Computed values

At the r2SCAN level, Fe substituting for Ru in Ti3MoRu2 (P4/mmm) (1 in 8) shows a lattice constant a of 3.069 Å, a c lattice constant of 9.374 Å, a mean distance between the dopant and its 8 nearest neighbours of 2.637 Å and a ΔV/V (per-atom volumes) of -0.817 %.
At the PBEsol+DMFT level, Pb substituting for Ga in Co3GaAl2 (P4/mmm) (1 in 4) shows a highest long-lived on-site d-electron moment in the paramagnetic (PM) phase of 0.264 μB and a maximum short-time (τ = 0) d-shell moment of 1.354 μB.
At the WC level, TiAlN2 (I-42d) shows a near-Fermi-level density of states (DOS, window half-width ≈ 0.4 eV) of 0.533 states/eV per atom.
At the SG4 level, a neutral In vacancy (site 1 of 4) in Ga2In4PAs5 (#25) (24-atom simulation cell, with respect to the elemental phases) shows an E_form of 3.21 eV.
At the r2SCAN level, the (010) surface of IrTiO4 (#31) (9.1 Å thick) shows a mean NN distance of 1.904 Å, a slab thickness d between the centres of the outermost atoms of 8.678 Å and a shortest interatomic contact of 1.858 Å.
According to PET-MAD-S 1.6 (machine-learned potential), the (001) surface of K2NbCl2Br4 (C2/m) (11.8 Å film) has a surface energy of 0.09 J/m2.
At the r2SCAN level, the (110) surface of Rh3MnTi4 (#123) (10.5 Å thick) shows a near-Fermi-level density of states (DOS, window half-width ≈ 0.2 eV) of 0.795 states/eV per atom.
According to r2SCAN+D3(BJ), a Cl dopant on a Br site (site 2 of 4) in AlBr4 (#2) (x_Cl = 4.17%) has a lattice constant a of 6.750 Å, a lattice parameter b of 7.108 Å, a c lattice constant of 7.357 Å, a mean nearest-neighbor distance dNN of the dopant site of 2.102 Å and a ΔV/V (per-atom volumes) of -0.681 %.
According to r2SCAN, Zn substituting for Co in ScCoSn4 (Fmmm) (1 in 4) (remark: doubtful: the k-mesh, or the interpolation on it, may be too coarse) has a lattice constant a of 9.090 Å and a lattice parameter b of 9.137 Å.
At the PBEsol level, a neutral Co vacancy in Cu6AgCo (#123) (simulation box of 32 atoms) shows a near-Fermi-level density of states (DOS, window half-width ≈ 0.4 eV) of 0.648 states/eV per atom, a degree of spin polarisation around EF of -46.56 %, a total spin magnetic moment of the cell of 2.848 μB and a largest local spin magnetic moment μ_spin of 1.288 μB.
At the SOGGA level, CdKRbCsF5 (#44) shows a ΔEf of -2.51 eV/atom.
At the r2SCAN level, a Sr dopant on a K site in perovskite potassium tantalate (x_Sr = 7.14%) shows a lattice constant a of 3.993 Å, a mean distance between the dopant and its 12 nearest neighbours of 2.773 Å and a ΔV/V (per-atom volumes) of 0.176 %.
According to PET-OMat-S (machine-learned potential), Zn4Ca4As3PH4 (#8) has a VRH shear modulus G of 37.96 GPa, a Young's modulus (Voigt–Reuss–Hill average) of 92.37 GPa, a frequency of the highest optical mode at Γ in the computed cell of 1355 1/cm, an energy of mixing ΔE_mix (reference states: CaZnPH and CaZnAsH, both in space group P63mc) of 1.758 meV/atom, a Voigt-Reuss-Hill Poisson ratio ν_VRH of 0.217 and a longitudinal wave speed cL in a polycrystal of 5.150 km/s.
According to CHGNet 0.3.0 (machine-learned potential), NpB12 (Fm-3m) has an atomic volume of 7.8 Å3/atom.
At the HSE06 level, the (100) surface of TiZnBaSe4 (#125) (8.1 Å thick) shows a surface energy of 0.17 J/m2.
According to r2SCAN+SOC, LaRu2GeSi (I4mm) has a near-Fermi-level density of states (DOS, window half-width ≈ 0.4 eV) of 0.446 states/eV per atom.
At the PET-MAD-S 1.6 (machine-learned potential) level, Zr2YN3 (#164) shows an elastic stiffness c44 of 161.6 GPa, a Voigt-Reuss-Hill Poisson ratio ν_VRH of 0.207, a longitudinal wave speed cL in a polycrystal of 7.554 km/s, a transverse acoustic velocity vT in polycrystalline form of 4.589 km/s and a Debye temperature derived from elastic moduli of 644.7 K.
At the BEEF-vdW level, the (10-10) surface of Al3PdRh2Hf3 (#189) (6.2 Å thick) shows an E_vac − EF of 4.15 eV.
According to PET-MAD-S 1.6 (machine-learned potential), a neutral Mg vacancy in Pd2MgAs (#62) (32-atom simulation cell, with respect to the elemental phases) has an E_form of 2.03 eV.
At the r2SCAN level, the (010) surface of PtNbGe (#62) (3.9 Å thick) shows a surface energy of 1.78 J/m2.
At the PET-OMAD-S (machine-learned potential) level, the (110) surface of RhMoTaTi (#216) (6.6 Å thick) shows a surface energy of 2.58 J/m2.
At the PET-OMAD-S (machine-learned potential) level, a neutral Ag vacancy in Pd2AgB (R3m) (28-atom cell, from the pure elements) shows an E_form of 1.18 eV.
At the PBEsol level, the (110) surface of Ni3Y2 (#64) (8.8 Å thick) shows an E_vac − EF of 3.46 eV.
At the r2SCAN level, the (100) surface of IrLaGeN (#129) (6.0 Å thick) shows a calculated band gap of 0.00 eV.